DFT results

Compound  Symmetry  Case  Theory  Remark  Result  experimental value
RbAuSeO2  C2/c  -  DFT (r2SCAN)  -  atomic volume 23 Å³ per atom  -
BeO  Pm-3n  -  LDA (VWN)  -  calculated direct band gap 5.125 eV  BeO (P63mc): band gap = 10.59 eV (ground-state structure, not zinc-blende)
K3VO4 (tripotassium orthovanadate)  I-42m, #121  -  hybrid DFT (HSE06)  -  calculated direct band gap 5.257 eV  -
ordered NaAuBaTe0.5Se1.5  P1, #1  -  DFT (LDA)  doubtful: it includes the strain energy of another functional's geometry  E_form -1.1 eV atom⁻¹  -
B20 NiSi  P213  +2.4% uniaxial strain along [111], other dimensions held  r2SCAN+rVV10  -  near-Fermi-level density of states (DOS, window half-width ≈ 0.2 eV) 0.319 states/eV per atom  -
YAg4Al  F-43m  -  optB88-vdW  -  calculated band gap 0.0 eV  -
Zn7Se6Te  R3m, #160  -  DFT (PBEsol)  without LO-TO splitting  ω_max(Γ) 242 cm-1  -
SrRhSi  P4/nmm, #129  keeping the SrCoSi lattice  DFT (PBEsol)  -  calculated band gap 0.0 eV  -